DFT results

Task: estimate the r2SCAN meta-GGA result for enargite-type copper selenophosphate (ε_biax = -3% in the (001) plane).
Answer: first-shell Cu bond distance (max.) 2.392 Å and (001) out-of-plane strain 1.925 %

Task: estimate the HSE06 hybrid DFT result for Li1 P1 Sr1 (P6₃/mmc, no. 194).
Answer: enthalpy of formation -1.08 eV per atom

Task: estimate the r2SCAN meta-GGA result for Co1 Fe1 Pt1 V1 (Pmmm, no. 47) (remark: doubtful).
Answer: K_0 185 GPa

Q: What does r2SCAN+D3(BJ) give for ordered Ga₀.₅Al₀.₅Se₀.₇₅S₀.₂₅ (P3m1, no. 156) (pressure: 4 GPa)?
A: The dilatation ΔV/V is -8.921 %.